Computed values

When one Cl atom on free-standing graphene with a divacancy whose 4 rim atoms are replaced by N and O in turn is calculated with HSE06-D3(BJ) on r2SCAN+rVV10 geometries (remark: r2SCAN+rVV10 missed the one such barrier measured; bonds of the sheet break open; the atom probably desorbs more easily than it passes; partly strain, at r2SCAN+rVV10's lattice constant), the ΔE‡ for passage through the sheet (from the landing site) is 2.88 eV.